Calculated properties

Compound & Space group & Case & Functional & Remark & Fault energy per unit area [mJ/m²] \\
\hline
Al & Fm-3m & twin lamella three spacings thick on (111), both faces together & PBEsol on r²SCAN geometries & not checked against measurements & 111 \\
Ge (germanium) & Fd3̄m, no. 227 & intrinsic SF on (111), at a hole carrier density nh of 10×10^20 cm^-3 & r2SCAN & not checked against measurements & 72.4 \\